DFT results

VGeO4 in I41md
functional: mBEEF
magnetic moment: 0.17 μB/atom

NaPrS$_2$ in R-3m
functional: PBEsol
calculated bandgap energy: 0.00 eV

Be$_4$Sn$_4$P$_6$BiSb in P1
functional: LAK
remark: doubtful: it includes the strain energy of another functional's geometry
ΔH$_f$: -0.11 eV atom⁻¹

CaCuW$_2$O$_8$ in P-1, neutral $\mathrm{V_{O}}$ defect (site 3 of 4), cell size N$_{atoms}$ = 36
functional: HSE06
calculated occupied-unoccupied gap: 1.537 eV
net spin magnetization integrated over the cell: 1 μ_B
maximum local spin moment: 0.757 μ_B

TiPt$_2$CuAl$_2$ in P2/m
functional: r2SCAN
D(E) averaged from about 0.4 eV below to about 0.4 eV above E$_F$: 0.413 states/eV per atom

cubic cadmium(II) sulfide in F-43m
functional: LDA
calculated maximum gap around the Fermi energy: 0.996 eV
calculated occupied-unoccupied gap: 0.996 eV
measured: band gap = 2.42 eV (sphalerite, 298 K)

Ta$_5$Te$_2$, two-dimensional crystal
functional: r2SCAN
vacuum work function: 3.79 eV

HfV$_2$MoO$_{10}$ in Pmn2$_1$, $\mathrm{In_{Hf}}$ defect, site fraction 1/4
functional: MS0
net spin magnetization integrated over the cell: 1 μ_B
maximum local spin moment: 0.458 μ_B

Hf6Ir5Rh in P-1, neutral Hf interstitial, 24-atom cell, from the pure elements
functional: r²SCAN+SOC
remark: doubtful: it includes the strain energy of another functional's geometry
formation energy: 5.50 eV

BaZnInGa$_2$ in Imm2, (010) slab, 11.3 Å thick film
functional: HSE06
vacuum work function: 3.52 eV

Ca3LaPt8 in P1, neutral Ca vacancy (next to 3 Ca, 1 La and 12 Pt), 36-atom cell
functional: r2SCAN
average outward relaxation of the first-neighbor shell around the defect: -0.048 Å
greatest distance moved by any host atom: 0.427 Å

hafnium trisulfide in P2$_1$/m, $\mathrm{Zn_{S}}$ defect (site 2 of 3), site fraction 1/24
functional: PBE0
remark: doubtful
calculated maximum gap around the Fermi energy: 1.646 eV
measured: undoped HfS3 (ZrSe3 type, P21/m): optical gap = 2.8 eV (optical absorption)